First-principles data

Crystal & Space group & System & Functional & Result \\
\hline
ordered Mo$_{0.5}$W$_{0.5}$PI & P-6m2, #187 & - & TPSS & near-Fermi-level density of states (DOS, window half-width ≈ 0.2 eV) 0.689 states/eV per atom \\
CoAgCuPd & P3m1 & +1.6% equibiaxial strain in (0001) & SevenNet-l3i5 (machine-learned potential) & ΔE vs. the undeformed cell 4.936 meV/atom; avg. in-plane stress (+ = tension) 3.069 GPa \\